Simulation summary

Calculations on PtSn$_{2}$SSe$_{5}$ in Cm with DFT (LDA) (remark: doubtful) yield an effective mass of electrons of 0.42 m_0.
Calculations on a neutral Mg vacancy in MgCl2 in P42/mnm (under -1% of biaxial strain in the (001) plane, 24-atom cell) with DFT-PBE (remark: doubtful: the moment doesn't fit the electron count, so bands are partly filled on this k-mesh) yield a cell spin magnetic moment of 1.804 μB and a largest local magnetic moment (spin contribution) of 0.185 μB.
Calculations on the (001) face of TiGe$_{2}$O$_{6}$ in C2 (5.8 Å thick) with DFT (LDA) yield a theoretical E$_{g}$ of 2.28 eV.
Calculations on Pb$_{2}$Cs$_{2}$IBr$_{5}$ in I4/mmm with PET-OMAD-S+D3(BJ) (machine-learned potential) yield an elastic Debye temperature θ$_{D}$ of 129.1 K.
With DFT (LDA), we obtain for the (100) face of ZrO$_{2}$ in P4$_{2}$/nmc (9.1 Å thick) an ionization potential of 5.56 eV.
With rVV10, we obtain for a two-dimensional structure of rhombohedral BN (4 monolayers) (remark: doubtful) an ionization potential of 5.48 eV.
With PBE+D3(BJ), we obtain for the (100) face of tetragonal GeO$_{2}$ (17.7 Å thick) a conduction band minimum below the vacuum level of 6.32 eV.
With DFT-PBEsol, we obtain for the (110) face of SnTiSe$_{4}$ in Imma (5.2 Å thick) a theoretical minimum direct band gap of 0.609 eV.
With r2SCAN+D3(BJ), we obtain for BiSbTe$_{3}$ in C2/m a theoretical E$_{g}$ of 0.26 eV.
Calculations on the (100) face of marcasite-type FeSe$_{2}$ (21.2 Å thick) with DFT-r2SCAN yield a surface formation energy of 1.73 J/m2.
Calculations on a two-dimensional structure of MoSeTe in P6$_{3}$mc (3 monolayers) with rev-vdW-DF2 (remark: doubtful) yield a conduction band minimum below the vacuum level of 5.51 eV.
With DFT-r2SCAN, we obtain for face-centered cubic Au a length of lattice vector a of 4.123 Å, a mass per unit volume of 18.67 g/cm3, a mean nearest-neighbour distance of 2.915 Å and an Au–neighbour distance averaged over the 12 closest atoms of 2.915 Å. In the lab, it shows a = 4.078 Å (fcc) and a density of 19.32 g/cm³ (cast).
Calculations on CaBa$_{5}$LiNaN$_{2}$ in Amm2 with DFT-PBEsol yield a ΔE$_{f}$ of -0.33 eV atom⁻¹.
Calculations on a neutral Ti interstitial in HfTiSi2 in Pmc21 (32-atom cell) with DFT-PBE yield a density of states within about 0.4 eV of the Fermi energy of 0.382 states/eV per atom.
Calculations on ReMo$_{2}$WS$_{8}$ in Pm with PBE+D3(BJ) yield an average spacing between adjacent layers of 6.008 Å.
With DFT (LDA), we obtain for a two-dimensional structure of WAsBr in P6$_{3}$mc (3 monolayers) (remark: doubtful) an electron work function of 6.00 eV.
With PBEsol+SOC, we obtain for the (0001) face of rhombohedral Bi in R-3m (3.9 Å thick) (remark: doubtful: it includes the strain energy of another functional's geometry) a surface formation energy of 0.23 J/m2. In experiments on Bi (phase not stated), the mean surface energy is 0.55 J/m² (523 K, approximate value).
Calculations on LaBiAl2O6 in R3 with PBE+D3 (remark: doubtful: it includes the strain energy of another functional's geometry) yield a mixing energy relative to BiAlO$_{3}$ and LaAlO$_{3}$ in the R3c structure of -0.134 meV/atom.
With PET-OMat-S (machine-learned potential), we obtain for SnLi$_{2}$Pb in Fm-3m a cell volume per atom of 21.7 A^3/atom.
With DFT-PBEsol, we obtain for the (010) surface of InSe in Pnnm (11.1 Å film) a theoretical E$_{g}$ of 0.00 eV. Experimentally, bulk InSe (γ, R3m) has a band gap of 1.29 eV.
With PET-OMAD-S (machine-learned potential), we obtain for the (11-20) face of AlB2-type HfB$_{2}$ in P6/mmm (10.9 Å thick) a surface formation energy of 3.43 J/m2.
With optB88-vdW, we obtain for 1T-TiSe2 in P-3m1 a density of states within about 0.2 eV of the Fermi energy of 0.287 states/eV per atom and an average Fermi velocity of 3.953 10⁵ m/s.
With AM05, we obtain for Sn$_{12}$Hf$_{4}$PS$_{31}$ in R3m a theoretical HOMO-LUMO energy gap ΔE$_{HL}$ of 0.239 eV.
Calculations on the point defect $\mathrm{F_{O}}$ (site 1 of 4) in TiMg$_{4}$SiO$_{8}$ in P3m1 (F doping level: 12.5%) with PBEsol+U yield a cell spin magnetic moment of 1 μB and a largest local magnetic moment (spin contribution) of 0.938 μB.